Simulation summary

We ran HSE06 on Cl1 F6 Rb2 Sb1 (space group C2/m, monoclinic) and found that its theoretical minimum direct band gap is 3.85 eV, its theoretical Eg (with SOC) is 3.85 eV and its theoretical direct band gap with SOC is 3.85 eV.

We ran r²SCAN+rVV10 on Ce1 K2 Se4 Sr1 (space group P2/m, monoclinic) and found that its effective electron mass in the b direction is 9.4 mₑ.